First-principles data

Sc14Sn3N13 (No. 166); r2SCAN+rVV10; total magnetic moment per atom 0.00 μB per atom
Ti5AlGeSi8 (P-1), (001) surface; DFT-r2SCAN (remark: on (001), with the saddle 0.02 eV below the gas); r2SCAN N2(g) dissociative chemisorption barrier 0.00 eV
Re3B (No. 193); DFT-r2SCAN; total magnetic moment per atom 0.00 μB per atom
perovskite cesium calcium hydride (No. 221); r2SCAN+rVV10; total magnetic moment per atom 0.00 μB per atom
ScZrAgGa (No. 216); DFT-r2SCAN; total magnetic moment per atom 0.28 μB per atom
Rb3LiO2 (No. 12); DFT-r2SCAN; total magnetic moment per atom 0.00 μB per atom
Ni5CuGe2 (No. 139); DFT-r2SCAN; rigidity modulus 90 GPa; Young's modulus 236 GPa
K2Zr3Pd9P7 (No. 174), (41-50)-oriented surface; DFT-r2SCAN (remark: perhaps lowered by a distortion); E_surf 1.00 J m⁻²
LaTa2O6 (C2/m), (40-3) surface; r2SCAN+rVV10; electron work function 2.73 eV
MnCr2O4 (Fd-3m), (311) surface; DFT-r2SCAN (remark: on (311), next to Cr); r2SCAN dissociative adsorption energy of H2 (adjacent fragments) -0.64 eV
RbAlTiO4 (No. 82); r2SCAN+rVV10; volume 18.1 Å³/atom
Ba2H3(BH4) (No. 156); DFT-HSE06; theoretical smallest valence-to-conduction band separation at the same k-point 3.44 eV
PdGeTe3 (No. 166), spin-paired calculation; r2SCAN+rVV10; volume 25.9 Å³/atom
CsGa3Te4 (No. 55); r2SCAN+rVV10; rigidity modulus 10 GPa; Young's modulus 26 GPa
Nb5Ge2P (No. 140); DFT-r2SCAN; heat of formation -0.64 eV atom⁻¹
Cs2HfS3 (No. 63); r2SCAN+rVV10; ρ_calc 4.57 g/cm^3; formation energy with respect to competing phases -85 meV per atom; cohesive energy of the solid 4.70 eV atom⁻¹
ZrTaRu2 (No. 123), (311)-oriented surface; DFT-r2SCAN; electron work function 3.79 eV
Ni45IrTe32 (Pm); DFT-r2SCAN (remark: the magnetic order is undecided); largest site-resolved magnetic moment 0.52 μB; saturation magnetization 0.06 T; absolute value of the spin polarization at EF 5 %; energy of the lowest non-ferromagnetic order relative to the ferromagnetic state 0.0 meV per magnetic atom
Rb4NaVWO4F8 (Pmm2), gap: HSE06; the Bethe-Salpeter equation (on r2SCAN's bands); BSE binding energy of the lowest singlet exciton 3.856 eV; E(first non-dark singlet) − E(S1) 1481 meV; E(S1) − E(T1) 203.0 meV
Sn2Te3 (No. 166); DFT-r2SCAN; total magnetic moment per atom 0.00 μB per atom
sodium tetratitanate (No. 165); Slack's formula on r2SCAN+rVV10's elastic constants; lattice thermal conductivity at 300 K from the Slack model 3.3 W m⁻¹ K⁻¹
Cu2NiGe (No. 59), (021)-oriented surface, slab: large; the study of adsorption in BEEF-vdW (on RPBE's structures); BEEF-vdW error estimate for E_ads(H) 0.09 eV; BEEF-vdW error estimate for E_ads(S) 0.16 eV; BEEF-vdW ensemble uncertainty in the adsorption energy difference between H and S 0.11 eV
Ni2ZrSb (No. 51); DFT-r2SCAN; ρ_calc 8.39 g/cm^3; formation energy with respect to competing phases 210 meV per atom; cohesive energy of the solid 4.79 eV atom⁻¹; total DOS at the Fermi energy 0.77 per eV per atom
PtZn3 (No. 139), (110)-oriented surface; DFT-r2SCAN; E_surf 1.20 J m⁻²